Crystal, Symmetry, Case, Theory, Remark, Smallest-magnitude principal value of the ¹⁸¹Ta hyperfine coupling tensor [MHz], A(¹⁸¹Ta) principal component (intermediate in magnitude) [MHz], Tantalum-181 principal hyperfine parameter of greatest magnitude [MHz]
monoclinic HfO2, P21/c, "interstitial Ta, charge 0, spin 1/2, about C1 symmetry, nucleus: Ta with 6 O at 2.07 to 2.35 Å and 3 Hf at 2.60 to 2.83 Å, part of the defect and with the most spin", HSE06, "transition-metal guests' couplings missed their lab check; much of the isotropic part may be the PAW potential's error; the PAW potential made test molecules' isotropic parts too large; the orbital term is left out, and may be large; the isotropic part lacks core polarization; in a test radical the isotropic part was over 25% off the all-electron value", 113, 140, 452